Computed values

AgCs2Cl (R-3m) by r2SCAN → cell volume per atom 48 Å3/atom
BiBa2AsH2 (P-4m2) by the learned potential PET-MAD, at its own relaxed structure and not DFT's → MLIP-relaxed volume 27.98 Å3/atom, ML-potential energy of formation for structures optimised with the same potential -0.703 eV/atom, energy relative to competing phases from a machine-learning potential at its own optimized geometries 141 meV/atom